At the HSE06 hybrid DFT level, GaCrV5Ta [Pmm2, No. 25] shows a formation energy from the elements of 0.0 eV/atom.

According to WC, GaInAgLa [F-43m, No. 216] (remark: doubtful: it includes the strain energy of another functional's geometry) has a formation energy from the elements of -0.4 eV/atom.

According to r2SCAN meta-GGA, Sn3AgZr5 [P63/mcm, No. 193] has a formation energy from the elements of -0.6 eV/atom.

At the AM05 level, Ti2Zr4Ge3 [Amm2, No. 38] (remark: doubtful: it includes the strain energy of another functional's geometry) shows a formation energy from the elements of -0.6 eV/atom.

At the r2SCAN+rVV10 level, a two-dimensional (2D) nanosheet of WAg2Se4 [I-42m, No. 121] (1-layer) shows a formation energy from the elements of -0.1 eV/atom.

At the rMS-RPBEl level, a sheet of Ni3GeTe2 [P63/mmc] (1 layer) (remark: doubtful: it includes the strain energy of another functional's geometry) shows a formation energy from the elements of -0.3 eV/atom.

According to HSE06 hybrid DFT, Ag2Cu7 [P-31m] (remark: doubtful: it includes the strain energy of another functional's geometry) has a formation energy from the elements of 0.1 eV/atom.

According to BEEF-vdW, ZnTaTi2 [P4/mmm, No. 123] (remark: doubtful: it includes the strain energy of another functional's geometry) has a formation energy from the elements of -0.1 eV/atom.

At the PET-OMat-S (machine-learned potential) level, ordered Hf0.5Ti0.5RhSi [Pmn21, No. 31] shows a formation energy from the elements of -1.0 eV/atom.

According to DFT-LDA, Al3Ga8 [C2/m, No. 12] (remark: doubtful: it includes the strain energy of another functional's geometry) has a formation energy from the elements of 0.1 eV/atom.

According to r2SCAN meta-GGA, CuNiLa2O6 [R-3, No. 148] has a formation energy from the elements of -2.4 eV/atom.

According to HSE06 hybrid DFT, CoCaSb2 [P4/nmm, No. 129] (remark: doubtful: it includes the strain energy of another functional's geometry) has a formation energy from the elements of -0.5 eV/atom.

At the DFT-LDA level, UPS [P4/nmm, No. 129] (remark: doubtful: it includes the strain energy of another functional's geometry) shows a formation energy from the elements of -1.2 eV/atom.

At the DFT (PBEsol) level, Mg2CdN2 [I4/mmm] shows a formation energy from the elements of -0.4 eV/atom.

According to r2SCAN+D3(BJ)+SOC, SnPt2MgSr [I-4m2, No. 119] has a formation energy from the elements of -0.8 eV/atom.

According to r2SCAN meta-GGA, ordered Hf0.25Zr0.5Ti0.25SiO4 [P-4m2, No. 115] has a formation energy from the elements of -3.4 eV/atom.

According to rMS-RPBEl, Cu4RhTa [F-43m, No. 216] has a formation energy from the elements of -0.1 eV/atom.

According to r2SCAN meta-GGA, pyrite platinum dinitride (remark: doubtful: two programs disagree under PBEsol) has a formation energy from the elements of 0.3 eV/atom.

At the r2SCAN meta-GGA level, Ga5AlP2As4 [Cm] shows a formation energy from the elements of -0.5 eV/atom.

According to r2SCAN+D4+SOC, Ga2In4Sb5P [C2, No. 5] (remark: doubtful: it includes the strain energy of another functional's geometry) has a formation energy from the elements of 0.0 eV/atom.

At the DFT-LDA level, BiYC3N6 [R3c, No. 161] (remark: doubtful: it includes the strain energy of another functional's geometry) shows a formation energy from the elements of -0.5 eV/atom.

At the DFT-LDA level, HCdOF [Pmn21] shows a formation energy from the elements of -1.7 eV/atom.

At the r2SCAN meta-GGA level, Ni3Pt2 [Pm, No. 6] shows a formation energy from the elements of -0.1 eV/atom.

At the DFT (PBEsol) level, NiLa3 [Pnma, No. 62] shows a formation energy from the elements of -0.2 eV/atom. In the lab, it shows a formation enthalpy of -52.1 kJ/mol.